{"compound": "(0001) surface of AlN with three fluorine atoms for every four outermost aluminum atoms", "system": "surface F atom (bonded to Al; accepting an H bond from N; 0.1 Å below the adsorbate-free surface's top heavy atom; F-Al 1.67 Å; one of 3 alike) beside intact adsorbed NH3, adsorbed at an areal density of 1.00/nm²", "method": "PBEsol ΔSCF on r2SCAN+rVV10 geometries", "remark": "its lab check passed, but had no case like this; the slab has an unscreened polarization field; the slab's own field lowers the top's lines by roughly 0.55 eV against the substrate's; a bond of the surface opens", "core-level F 1s binding energy (from the vacuum level of the adsorbate-free surface, calibrated to one measured line) [eV]": 690.61}
{"compound": "B at the Σ3 (112)[1-10] symmetric tilt grain boundary (coherent twin) in bcc W", "system": "interstitial, 1.36 solute atoms per nm²", "method": "PBEsol + Landauer transport", "remark": "the same calculation in r2SCAN missed its lab check on pure metals' clean boundaries; may not be converged", "specific resistance added to the clean boundary's [fΩ m²]": -0.003, "specific resistance [fΩ m²]": 0.960, "mean electron reflection probability [%]": 47.0, "Landauer conductance per area [×10¹⁵ S/m²]": 0.4889}